{"compound": "NiMgO2", "space_group": "No. 123", "method": "Boltzmann equation in r²SCAN+U", "remark": "without scattering by spins", "κ_lat anisotropy ratio (max/min) at room temperature from BTE calculations using r2SCAN with a Hubbard U correction": 1.04, "smallest eigenvalue of the κ_lat tensor (r2SCAN+U, T = 300 K) [W m-1 K-1]": 43.1, "directionally averaged κ_L at room temperature (BTE, r2SCAN+U) [W m-1 K-1]": 44.35}
{"compound": "SnCs3Te3", "space_group": "No. 15", "method": "r²SCAN+rVV10", "compression modulus [GPa]": 13}
{"compound": "MnCrP2", "space_group": "No. 26", "method": "r2SCAN meta-GGA", "compression modulus [GPa]": 74}
{"compound": "ordered Y2Se0.5S2.5", "space_group": "No. 12", "method": "r2SCAN meta-GGA", "E_f [eV atom⁻¹]": -2.3}
{"compound": "InZnAg3", "space_group": "No. 198", "system": "wavelength: 633, thickness: 10", "method": "DFT (PBEsol)", "lowest principal plasma energy [eV]": 3.67, "second-largest principal plasma energy ħω_p as a fraction of the largest": 1, "reflectance R at λ = 633 nm [%]": 77, "negative of the ratio of the real to the imaginary part of the permittivity at 633 nm": 0.87, "lightness L*": 90, "a*": 0.00}
{"compound": "YGG (Ga5Y3O12)", "method": "r²SCAN, of the electrons alone, at long wavelengths", "optical birefringence": 0.000, "n": 1.959, "measured": "refractive index 1.93 (single crystal, at 633 nm)"}
{"compound": "beta-Zn2P2O7", "space_group": "No. 12", "method": "r2SCAN meta-GGA", "electronic part of the relative permittivity at the r²SCAN level": 3.04}
{"compound": "Zn2BaO3", "space_group": "No. 71", "method": "r2SCAN meta-GGA", "E_f [eV atom⁻¹]": -2.0}
{"compound": "YNbSi", "space_group": "P4/nmm", "method": "r2SCAN meta-GGA", "volume [A^3/atom]": 21}
{"compound": "LaAuAl3", "space_group": "I4mm", "method": "r2SCAN meta-GGA", "D_calc [g/cm^3]": 6.64, "energy relative to competing phases [meV per atom]": -49, "cohesive energy per atom [eV atom⁻¹]": 4.35, "density of states at the Fermi level [per eV per atom]": 0.24}
{"compound": "Al3PrSrO7", "space_group": "No. 35", "system": "(311) facet", "method": "r2SCAN meta-GGA", "surface energy per unit area [J m⁻²]": 1.5}
{"compound": "SnCdSbAs", "space_group": "No. 9", "method": "r²SCAN+rVV10", "E_f [eV atom⁻¹]": -0.1}
{"compound": "AlCdCuTe3", "space_group": "No. 8", "method": "HSE06 hybrid DFT", "magnetic moment per atom [μB/atom]": 0.0}
{"compound": "rock-salt MgS", "space_group": "No. 225", "system": "temperature: 300", "method": "Boltzmann equation in the hybrid HSE06", "average lattice thermal conductivity at room temperature from the Boltzmann transport equation (HSE06) [W m-1 K-1]": 15.70, "HSE06 Boltzmann-transport lattice thermal conductivity κ_l along the poorest-conducting direction at room temperature [W m-1 K-1]": 15.70, "max-to-min anisotropy ratio of the phonon thermal conductivity at room temperature from HSE06 BTE calculations": 1.00, "average fractional linewidth Γ/ω at room temperature from the HSE06 phonon BTE [%]": 1.48, "off-diagonal share of the lattice thermal conductivity at room temperature in an HSE06 BTE calculation [%]": 1.33}
{"compound": "TiSBr", "space_group": "No. 59", "method": "rev-vdW-DF2", "E_f [eV atom⁻¹]": -1.4}
{"compound": "InSb3Se6", "space_group": "No. 11", "method": "phonons at Γ and the response to a field (r²SCAN+rVV10)", "relative permittivity ε_r (static, AMSET input)": 35.1, "effective phonon energy for polar optical scattering [meV]": 15}